{"formula": "Pt4Ag2Se3S3", "sg": "P3m1, No. 156", "xc": "hybrid DFT (HSE06)", "calculated smallest direct gap [eV]": 0.980}
{"formula": "MgZn2HgSe4", "sg": "I-4, No. 82", "xc": "GW (G0W0 from HSE06)", "calculated smallest direct gap [eV]": 2.297}